{"compound": "Zr₄InSiC₂(112̄0) surface", "space_group": "P6̄m2, no. 187", "system": "8.3 Å thick film", "method": "r2SCAN+D3(BJ)", "density of states N(E) averaged over approximately E_F ± 0.2 eV [states/eV per atom]": 0.609}
{"compound": "Ni3Ga2Al", "space_group": "P-3m1", "system": "(10-10) surface, 10.5 Å film", "method": "HSE06", "density of states N(E) averaged over approximately E_F ± 0.2 eV [states/eV per atom]": 0.340}
{"compound": "intermetallic RhNi₃(111) surface", "space_group": "Pm3̄m, no. 221", "system": "8.2 Å thick film", "method": "HSE06", "remark": "doubtful: the run may have ended in a false, metastable or unconverged electronic or spin state", "density of states N(E) averaged over approximately E_F ± 0.2 eV [states/eV per atom]": 0.271, "DOS spin polarization near E_F [%]": -24.42, "maximum spin magnetic moment on a single atom [Bohr magnetons]": 1.197}
{"compound": "La2AuGe", "space_group": "P4/mmm", "system": "(110) surface, 7.7 Å film", "method": "r2SCAN+SOC", "density of states N(E) averaged over approximately E_F ± 0.2 eV [states/eV per atom]": 0.656}
{"compound": "Ta3IrRh2", "space_group": "P4/mmm", "method": "PBEsol", "density of states N(E) averaged over approximately E_F ± 0.2 eV [states/eV per atom]": 0.763, "G_VRH [GPa]": 103.1, "modulus of elasticity (Hill average) [GPa]": 274.7, "elastic tensor component C11 [GPa]": 450.5, "elastic tensor component C12 [GPa]": 154.3, "elastic tensor component C13 [GPa]": 197.2}
{"compound": "Ti₂Te (titanium telluride)", "space_group": "I4/mmm, no. 139", "system": "(001) surface plane, 13.1 Å thick film", "method": "HISS", "density of states N(E) averaged over approximately E_F ± 0.2 eV [states/eV per atom]": 0.626}
{"compound": "Ta₂RuN₃ (tantalum ruthenium nitride)", "space_group": "P6̄2m, no. 189", "system": "(101̄0) surface plane, 4.4 Å thick film", "method": "HSE06", "density of states N(E) averaged over approximately E_F ± 0.2 eV [states/eV per atom]": 0.507}
{"compound": "RuCo4Ni2", "space_group": "I4mm", "system": "(100) surface, 6.3 Å film", "method": "BEEF-vdW", "remark": "doubtful: the cells may differ in a second way, such as a distortion that only some of them made, so their differences needn't come from the stated change", "density of states N(E) averaged over approximately E_F ± 0.2 eV [states/eV per atom]": 1.280, "DOS spin polarization near E_F [%]": -49.80, "maximum spin magnetic moment on a single atom [Bohr magnetons]": 1.878}
{"compound": "LaYAgAl", "space_group": "P4mm", "system": "(110) surface, 5.0 Å film", "method": "HSE06", "density of states N(E) averaged over approximately E_F ± 0.2 eV [states/eV per atom]": 0.793}
{"compound": "intermetallic Mg₃RhCu₂", "space_group": "P3̄m1, no. 164", "method": "HSE06", "density of states N(E) averaged over approximately E_F ± 0.2 eV [states/eV per atom]": 0.319}
{"compound": "intermetallic Ag₆Al(0001) surface", "space_group": "R3̄, no. 148", "system": "11.6 Å thick film", "method": "MVS", "density of states N(E) averaged over approximately E_F ± 0.2 eV [states/eV per atom]": 0.339}
{"compound": "intermetallic Zr₄PtGa(100) surface", "space_group": "I422, no. 97", "system": "10.0 Å thick film", "method": "rev-vdW-DF2", "density of states N(E) averaged over approximately E_F ± 0.2 eV [states/eV per atom]": 1.277}
{"compound": "intermetallic SrIr₂In₂", "space_group": "P4/nmm, no. 129", "method": "HSE06", "density of states N(E) averaged over approximately E_F ± 0.2 eV [states/eV per atom]": 0.334}
{"compound": "Ba₄SnP (barium tin phosphide)", "space_group": "P4/mmm, no. 123", "method": "SCAN+rVV10", "density of states N(E) averaged over approximately E_F ± 0.2 eV [states/eV per atom]": 0.592}
{"compound": "WRu5Al4", "space_group": "P4/mmm", "system": "(101) surface, 11.7 Å film", "method": "HSE06", "density of states N(E) averaged over approximately E_F ± 0.2 eV [states/eV per atom]": 0.397}
{"compound": "SnNi₂Se₃ (tin nickel selenide)", "space_group": "P3̄m1, no. 164", "system": "(0001) surface plane, 15.2 Å thick film", "method": "PBEsol", "density of states N(E) averaged over approximately E_F ± 0.2 eV [states/eV per atom]": 0.590}